DFT results

formula	space group	case	functional	remark	result
LiSbF6	No. 148	-	r²SCAN	-	net magnetic moment 0.00 μB/atom
CaGa2AlAs3	R3m	-	r²SCAN+rVV10	-	volume 22.6 Å³/atom
ZnNH2F	No. 24	-	r²SCAN+rVV10	-	formation energy -1.07 eV/atom
BeGa2SiAs4	I-4	-	r²SCAN	-	shear modulus 55 GPa; Young's modulus 134 GPa
Fe6Au2Si	I4/mmm	-	r²SCAN	-	bulk modulus 170 GPa
Co2GeAs	No. 31	-	r²SCAN	-	computed band gap 0.00 eV
CaTi4SiN3	Cmcm	(010) surface	r²SCAN	-	surface energy 0.54 J/m2
BiCaO2Cl(100) slab	No. 11	-	r²SCAN+rVV10	-	surface energy 0.47 J/m2
Sn2OsCoNb2(112) slab	No. 122	-	r²SCAN	-	surface energy 1.85 J/m2
Nb2Ba4O9	No. 150	-	MS2	-	volume 17.1 Å³/atom
Zr4Mn3Fe3Ni2	R-3m	-	r²SCAN	the magnetic order is undecided	largest atomic moment 3.13 μB; magnetisation 0.54 T; size of the spin polarisation at Fermi level 20 %; lead of parallel spins over the best other order 0.0 meV per magnetic atom
Cu2Cd3Ge2S8	P-4	-	r²SCAN	-	net magnetic moment 0.00 μB/atom
Bi3O2S2I	No. 107	-	HSE06	-	computed band gap 1.31 eV
K6Si2H5S4Cl	No. 79	-	HSE06	-	formation energy -0.91 eV/atom
ZrMgY2O6	No. 14	-	HSE06	-	static dielectric constant 22.9
Mg3CaTe4	No. 166	-	HSE06	-	complexity factor of the holes in HSE06 1.2; hole mass in HSE06, in the lightest direction 0.24 mₑ; hole mass in HSE06, in the heaviest direction 1.17 mₑ; least vertical distance from the holes' band to the next, near its edge, in HSE06 0.04 eV; assured complexity factor of the holes in HSE06 1.2; assured density-of-states mass of the holes in HSE06 0.57 mₑ